First-principles data

Q: What does DFT (r2SCAN) give for B₃NbW (Cmcm)?
A: The mean Bader effective charge QB of Nb is 1.44 e, the mean Bader effective charge QB of W is 0.82 e and the mean Bader effective charge QB of B is -0.75 e.

Task: estimate the DFT (r2SCAN) result for Ga₃Hf₃IrRh₂ (P-62m).
Answer: mean Bader effective charge QB of Hf 1.68 e, mean Bader effective charge QB of Rh -1.67 e, mean Bader effective charge QB of Ir -1.58 e and mean Bader effective charge QB of Ga -0.04 e

Task: estimate the r²SCAN+rVV10 result for Cs₂NpTe₃ (Cmcm).
Answer: mean Bader effective charge QB of Cs 0.78 e, mean Bader effective charge QB of Np 1.54 e and mean Bader effective charge QB of Te -1.03 e

Q: What does DFT (r2SCAN) give for Nb₄Ti₄Zn (I4/mmm)?
A: The mean Bader effective charge QB of Ti is 0.76 e, the mean Bader effective charge QB of Nb is -0.48 e and the mean Bader effective charge QB of Zn is -1.13 e.

Q: What does DFT (r2SCAN) give for SSe₅Zr₄ (C2/m)?
A: The mean Bader effective charge QB of Zr is 1.83 e, the mean Bader effective charge QB of Se is -1.10 e and the mean Bader effective charge QB of S is -1.84 e.

Task: estimate the r²SCAN+rVV10 result for As₂ORb₂Sc₂ (I4/mmm).
Answer: mean Bader effective charge QB of Rb 0.72 e, mean Bader effective charge QB of Sc 1.76 e, mean Bader effective charge QB of As -1.76 e and mean Bader effective charge QB of O -1.45 e

Q: What does r²SCAN+rVV10 give for As₂CaU (R-3m)?
A: The mean Bader effective charge QB of Ca is 1.44 e, the mean Bader effective charge QB of U is 1.74 e and the mean Bader effective charge QB of As is -1.59 e.

Task: estimate the DFT (r2SCAN) result for AuS₃ScSr (P2₁/m).
Answer: mean Bader effective charge QB of Sr 1.54 e, mean Bader effective charge QB of Au -0.01 e, mean Bader effective charge QB of Sc 1.88 e and mean Bader effective charge QB of S -1.14 e